DFT results

HSE06 run on O vacancy with added 2 H near the interface of amorphous Al2O3 on β-Ga2O3(-201), 1.1 Å into the β-Ga2O3 from interface 1 (remark: one site in one model; the passivant doesn't stay bonded at the defect; includes a wider rearrangement of the stack; not checked against measurements) finished: binding energy (positive if bound) relative to 2 free H atoms (Fermi level at the VBM of β-Ga2O3) = 10.97 eV, binding energy (positive if bound) relative to 2 free H atoms (Fermi level at mid-gap of β-Ga2O3) = 6.78 eV